crystal & symmetry & case & method & c-axis κ$_{lat}$ at 300 K from first-principles Boltzmann transport (r²SCAN) [W/m-K] \\
\hline
ZnHfN$_{2}$ & P3m1, no. 156 & temperature: 300, grain: 20 & r²SCAN & 7.31 \\
CsMgAlP$_{2}$ & Cccm, no. 66 & temperature: 300 & r²SCAN & 6.71 \\
ZrSnO$_{4}$ & P2/c, no. 13 & temperature: 300 & r²SCAN & 13.17 \\
ZnBe3Te4 & P-43m & temperature: 300 & r²SCAN+rVV10 & 26.03 \\
ScAl$_{4}$N$_{5}$ & R3m, no. 160 & temperature: 300, grain: 20 & r²SCAN & 38.00 \\
ZnBeS$_{2}$ & P-4m2, no. 115 & temperature: 300, grain: 20 & r²SCAN & 16.55 \\
PtHfO$_{4}$ & Imma, no. 74 & temperature: 300 & r²SCAN & 15.20 \\
MgGa$_{2}$GeN$_{4}$ & Cmc2$_{1}$, no. 36 & temperature: 300 & r²SCAN+rVV10 & 99.73 \\
Hg$_{2}$SiTe$_{4}$ & I-4, no. 82 & temperature: 300 & r²SCAN+rVV10 & 0.87 \\
CdZn$_{3}$Sb$_{8}$ & C2, no. 5 & temperature: 300 & r²SCAN & 3.54 \\
BeGeN$_{2}$ & P-4m2, no. 115 & temperature: 300 & r²SCAN & 67.27 \\
pyrochlore Y$_{2}$Ge$_{2}$O$_{7}$ & Fd-3m, no. 227 & temperature: 300 & r²SCAN & 7.62 \\
InAlP$_{2}$ & P-4m2, no. 115 & temperature: 300 & r²SCAN+rVV10 & 29.19 \\
Ca$_{2}$Mg$_{2}$AlON$_{3}$ & P3m1, no. 156 & temperature: 300, grain: 20 & r²SCAN & 7.23 \\
BeAlSiO3N & P21/m & temperature: 300, grain: 20 & r²SCAN & 56.37 \\
Cs$_{2}$BiSb & P2$_{1}$, no. 4 & temperature: 300 & r²SCAN+rVV10 & 0.20 \\